| crystal | system | theory | remark | result |
|---|---|---|---|---|
| perovskite SrTiO3 with 1 La for Sr and 1 Al for Ti in 4 formula units | lowest arrangement found, (001) film clamped to the lattice of SrRuO3, space group P1, pseudocubic axes a ≤ b, single domain at 0 K and fixed strain | DFT (LDA) | the same calculation in r2SCAN+rVV10 missed its lab check; for one orientation of the dopants; the cell is polar, so this may be a frozen ferroelectric's response; omits the quantum motion that keeps real SrTiO3 non-polar | ⟨ε<sub>s</sub>⟩ 130; static dielectric constant ε<sub>s</sub> normal to the film plane 53.0; static relative permittivity along the a axis 161; zero-frequency dielectric constant for E ∥ b 176; static k value in the c direction 53.0 |
| tetragonal P42/nmc ZrO<sub>2</sub> with Mn substituting 3.12% of the cation sites and charge-compensating vacancies on 1.56% of the O sites | cell and ions relaxed to zero stress, single Zr<sub>31</sub>MnO<sub>63</sub> SQS cell | DFT (LDA) | the same calculation in r2SCAN+rVV10 missed its lab check | average clamped static dielectric constant 39.6; lowest principal static κ at fixed strain 21.3; intermediate principal value of the clamped static dielectric tensor 48.8; ε<sub>max</sub>^S (static, largest principal value) 48.9 |
| Be-substituted rocksalt MgO (2 Be_Mg per 16-f.u. cell) | one quasi-random cell, (111) film at -2% biaxial strain, space group P1, pseudocubic axes a ≤ b ≤ c, single domain at 0 K and fixed strain | DFT-PBEsol | the same calculation in r2SCAN+rVV10 missed its lab check; r2SCAN+rVV10 misses the rise in permittivity seen in real (Be,Mg)O films | ⟨ε<sub>s</sub>⟩ 10.2; static dielectric constant ε<sub>s</sub> normal to the film plane 9.85; static relative permittivity along the a axis 9.86; zero-frequency dielectric constant for E ∥ b 10.0; static k value in the c direction 10.7 |
| (Al, Ta) co-doped BaTiO<sub>3</sub> perovskite (1 Al and 1 Ta on Ti sites per 8 f.u.) | most stable configuration found, fully relaxed cell, monoclinic Cm, pseudocubic a ≤ b ≤ c, monodomain, constant strain, T = 0 K | DFT (LDA) | the same calculation in r2SCAN+rVV10 missed its lab check; the cell is polar, so this may be a frozen ferroelectric's response | ⟨ε<sub>s</sub>⟩ 89.2; static relative permittivity along the a axis 86.5; zero-frequency dielectric constant for E ∥ b 90.5; static k value in the c direction 90.5 |